Simulation summary

r2SCAN run on La₃Ni₂Ge₃ (Cmcm) finished: reflectance (450 nm) = 44 %, reflectance (550 nm) = 45 %, reflectance (633 nm) = 44 %, reflectance (650 nm) = 45 %
r2SCAN+rVV10 run on Cs₃Hg₂CdBr₉ (P3̄m1) finished: reflectance (450 nm) = 15 %, reflectance (550 nm) = 14 %, reflectance (633 nm) = 14 %, reflectance (650 nm) = 14 %
r2SCAN run on D019 Fe3Sn (P63/mmc) finished: reflectance (450 nm) = 53 %, reflectance (550 nm) = 52 %, reflectance (633 nm) = 51 %, reflectance (650 nm) = 51 %
r2SCAN run on WCrMnGa (F4̄3m) finished: reflectance (450 nm) = 61 %, reflectance (550 nm) = 57 %, reflectance (633 nm) = 53 %, reflectance (650 nm) = 53 %
r2SCAN run on YHfZn₁₇ (R3m) finished: reflectance (450 nm) = 63 %, reflectance (550 nm) = 59 %, reflectance (633 nm) = 59 %, reflectance (650 nm) = 59 %
r2SCAN run on Ti₃NbGa₂C₂ (P3m1) finished: reflectance (450 nm) = 50 %, reflectance (550 nm) = 48 %, reflectance (633 nm) = 49 %, reflectance (650 nm) = 49 %
r2SCAN run on ScZrCo2 (Fm-3m) finished: reflectance (450 nm) = 53 %, reflectance (550 nm) = 47 %, reflectance (633 nm) = 45 %, reflectance (650 nm) = 45 %
r2SCAN+rVV10 run on Ca₃Bi₂Sb (P6₃/mcm) finished: reflectance (450 nm) = 41 %, reflectance (550 nm) = 34 %, reflectance (633 nm) = 48 %, reflectance (650 nm) = 48 %
r2SCAN run on PaPt₃ (P6₃/mmc) finished: reflectance (450 nm) = 49 %, reflectance (550 nm) = 45 %, reflectance (633 nm) = 51 %, reflectance (650 nm) = 52 %
r2SCAN run on ThPtSi (I4₁md) finished: reflectance (450 nm) = 43 %, reflectance (550 nm) = 44 %, reflectance (633 nm) = 41 %, reflectance (650 nm) = 41 %
r2SCAN run on La₂Ni₃AuSb₄ (P4̄m2) finished: reflectance (450 nm) = 45 %, reflectance (550 nm) = 50 %, reflectance (633 nm) = 52 %, reflectance (650 nm) = 52 %
r2SCAN run on Rh₃AuZn₄ (Pmmm) finished: reflectance (450 nm) = 53 %, reflectance (550 nm) = 56 %, reflectance (633 nm) = 56 %, reflectance (650 nm) = 57 %